Computed values

CoPd3 (P4/mmm) by PBEsol -> average DOS within approximately ±0.2 eV of the Fermi level 1.027 states/eV per atom, spin polarisation of the electronic states near the Fermi level -53.69 %, highest spin moment of any atom 2.060 Bohr magnetons; vs expt.: CoPd3 (phase not stated): ordered moment = 2 μB (for Co, neutron diffraction)
TiZrGe (I4/mmm) by r²SCAN -> average DOS within approximately ±0.2 eV of the Fermi level 0.647 states/eV per atom, directionally averaged bare plasma frequency 4.078 eV, basal-plane Drude plasma energy ħω_p 4.449 eV, bare c-axis plasma frequency ω_p,c 3.209 eV, ρ_0λ averaged over transport directions 13.79 10⁻¹⁶ Ω m², product of resistivity and electron mean free path in the ab plane 11.91 10⁻¹⁶ Ω m²
MnCu8 (I4/mmm), on the lattice of MnPt8 by r²SCAN -> average DOS within approximately ±0.2 eV of the Fermi level 0.373 states/eV per atom, spin polarisation of the electronic states near the Fermi level -10.68 %, highest spin moment of any atom 4.436 Bohr magnetons
TiZn2Si (P4/mmm), -1% biaxial strain in the (001) plane by PBEsol -> average DOS within approximately ±0.2 eV of the Fermi level 0.313 states/eV per atom, average Fermi velocity 6.098 10⁵ m/s, E_strain 2.669 meV/atom, half-trace of the in-plane stress tensor (compression negative) -2.897 GPa